{"formula": "rhombohedral As2Cu3KRb2", "sg": "R-3m", "xc": "DFT-PBEsol", "electron effective mass [m_e]": 0.43}
{"formula": "orthorhombic CoFeMn", "sg": "Pnma", "case": "uniaxial strain ε = -1% along [010]", "xc": "hybrid DFT (HSE06)", "electronic density of states near the Fermi level (within about 0.4 eV) [states/eV per atom]": 0.614, "strain energy [meV atom⁻¹]": 1.759, "applied uniaxial stress (σ > 0 for tension) [GPa]": -5.575}
{"formula": "hexagonal CaSe2Y", "sg": "P63/mmc", "xc": "DFT-PBEsol", "electronic density of states near the Fermi level (within about 0.2 eV) [states/eV per atom]": 0.377, "polycrystalline shear modulus in the Voigt-Reuss-Hill approximation [GPa]": 37.39, "Hill-averaged Young's modulus [GPa]": 94.30, "total-energy difference E − E_R-3m [meV atom⁻¹]": 47.34, "VRH Poisson's ratio": 0.261, "polycrystalline P-wave velocity [km s⁻¹]": 4.843}
{"formula": "tetragonal BeCdGe2P4", "sg": "I-4", "xc": "GLLB-SC", "computed lowest direct bandgap [eV]": 1.931}
{"formula": "monoclinic Cd2O8V3", "sg": "C2/m", "xc": "SCAN+rVV10", "magnetic moment [μB per atom]": 0.23}
{"formula": "trigonal B2CaF8", "sg": "P-3m1", "xc": "rev-vdW-DF2", "remark": "doubtful", "electron effective mass [m_e]": 0.79}
{"formula": "Zr4HfTaMo2C8", "sg": "C2/m", "case": "+2% biaxial strain in the (001) plane, other dimensions held", "xc": "DFT (r2SCAN)", "computed band gap [eV]": 0.00}
{"formula": "cubic AgSbSn", "sg": "F-43m", "xc": "r2SCAN+D3(BJ)", "ΔHf [eV per atom]": 0.13}